Calculated properties

With M06-SX, we obtain for Hg2Zn2STe3 (space group #6) a calculated minimum direct energy gap of 0.346 eV.
With HSE06, we obtain for AuCuIn2Te4 (space group #121) a calculated minimum direct energy gap of 0.443 eV and a hole conductivity effective mass (directional harmonic mean) of 0.125 m0.
With TPSS, we obtain for K2TaSCl5 (space group I4mm) (on the lattice of Rb2TaSCl5) a calculated minimum direct energy gap of 2.361 eV.
With HSE06, we obtain for MgInAlTe4 (space group #82) a calculated minimum direct energy gap of 2.387 eV.
Calculations on tetragonal lanthanum vanadate (space group #141) (P = 1.5 GPa) with DD-RSH-CAM yield a calculated minimum direct energy gap of 6.307 eV.
With HSE06, we obtain for ScGaO3 (space group Pcca) a calculated minimum direct energy gap of 5.376 eV.
With LDA, we obtain for SnGeO2 (space group #129) a calculated minimum direct energy gap of 1.909 eV.
With r2SCAN+D3(BJ)-ATM, we obtain for 2H delafossite copper aluminum oxide a calculated minimum direct energy gap of 2.818 eV.